TASK gives defect complex V_O + 2 H near the heterointerface of an amorphous HfO2 film on amorphous SiO2 (0.3 Å into the amorphous HfO2 from interface 1) (remark: one site in one model; a metastable level in HSE06; the same calculation in HSE06 missed its lab check) a transition level above valence band of amorphous HfO2 (+2/+1) of 3.91 eV and a transition level above valence band of amorphous HfO2 (-1/-2) of 3.84 eV.

PBEsol (partly with r²SCAN force constants) + T-matrix and Boltzmann transport predicts that Pb on Al's site in alpha-Al2O3 (R-3c) (charge +1, no free-carrier scattering, 1e20 defects/cm³) (remark: the same calculation in r2SCAN missed its lab check on dopants that give free carriers) has a mean phonon-defect scattering rate from the mass change alone (2 THz) of 7.4 ns⁻¹, a mean phonon-defect scattering rate from the mass change alone (3 THz) of 180 ns⁻¹, a mean phonon-defect scattering rate from the mass change alone (4 THz) of 410 ns⁻¹, a mean phonon-defect scattering rate from the mass change alone (6 THz) of 70 ns⁻¹, a mean phonon-defect scattering rate from the mass change alone (8 THz) of 65 ns⁻¹ and a mean phonon-defect scattering rate from the mass change alone (12 THz) of 39 ns⁻¹.